formula, case, functional, remark, result
the reaction Mo((CH3)3CNH)(NH2)* → Mo((CH3)3CN)(NH2)* + H* on Mo/N-terminated β-Mo2N(001), -, rev-vdW-DF2, this method puts whole depositions too far uphill; the program warned about an electronic state, "reaction energy relative to isolated adsorbed species, without coadsorbate interactions -0.53 eV"
breakdown of Mo(CO)₂(NO) already adsorbed on molybdenum (111) into Mo(CO)(NO)* and CO*, -, r²SCAN+rVV10//rev-vdW-DF2, the same calculation in rev-vdW-DF2 missed its lab check; further bonds break past the saddle, "forward barrier E_a,fwd, referenced to the adsorbed reactant 0.09 eV"
interstitial oxygen in amorphous indium gallium zinc oxide (In:Ga:Zn = 1:1:4), "at a site where it rests at charge 0 as a peroxide ion, with O bonded to Zn at 1.94 Å, Zn at 2.02 Å, Zn at 2.26 Å, and O bonded to In at 2.11 Å, In at 2.19 Å, Fermi level at the conduction band minimum, against ½O2", HISS, "a learned potential made the glass; not checked against measurements, and a related check on crystals missed; one site in one model", E^f (q = 0) 0.37 eV; E^f (q = -2) -1.77 eV
gas-phase reaction Ge(NMe2)4 + H2S → Ge(NMe2)3(SH) + HNMe2, -, ωB97M(2)//PBE0-D3(BJ), not checked against measurements; the barrier from the reactants' complex may be much higher, "enthalpy of activation at 298 K (one step, relative to separated reactants) 61.6 kJ/mol"